[PBE] SiGe (space group R3̄m), (112̄0) surface plane, 7.9 Å film, hydrogen-capped: ionization potential (IP) = 4.62 eV
[revPBE] wurtzite cadmium telluride (space group P6₃mc), (101̄0) surface plane, 4.0 Å film: ionization potential (IP) = 5.36 eV [measured: CdTe (F-43m): ionisation energy 5.8 eV]
[HSE06@PBE] diamond cubic silicon, (111) surface plane, 12.6 Å film, hydrogen-capped: ionization potential (IP) = 5.10 eV
[r2SCAN] rutile germanium oxide (space group P4₂/mnm), (001) surface plane, 5.8 Å film: ionization potential (IP) = 8.61 eV
[HSE06@PBE] GeSiO4 (space group P-421m), (100) surface, 8.7 Å film: ionization potential (IP) = 9.77 eV
[HSE06@PBE] monoclinic ZrO2 (space group P21/c), (010) surface, 5.2 Å film: ionization potential (IP) = 5.01 eV
[PBEsol] orthorhombic perovskite scandium aluminate, (001) surface plane, 7.4 Å film: ionization potential (IP) = 6.53 eV
[PBEsol+D3(BJ)+SOC] 1T-tin(IV) selenide, 2D sheet, 1 layer: ionization potential (IP) = 5.93 eV
[PBE] CsCNO (space group Pnma), (010) surface plane, 9.6 Å film: ionization potential (IP) = 5.50 eV
[rev-vdW-DF2] Sn₂Ge₂Se₃Te (space group Pm), 2D sheet, 2 layers (remark: doubtful): ionization potential (IP) = 4.40 eV
[PBE+D3(BJ)] yttrium(III) chloride (YCl₃) (space group C2/m), 2D sheet, 2 layers: ionization potential (IP) = 8.26 eV
[PBE+D3(BJ)] silicon dioxide (SiO₂) (space group Cc), (010) surface plane, 13.2 Å film: ionization potential (IP) = 6.54 eV [measured: SiO2 (amorphous): ionisation energy 9.4 eV]